reaction SiCl3N(CH3)2* → N(CH3)2* + SiCl3* on Si/Ti-terminated C54-TiSi2(131) (axes a < b < c); rev-vdW-DF2 (remark: not checked against measurements); reaction energy (each species adsorbed separately): -1.52 eV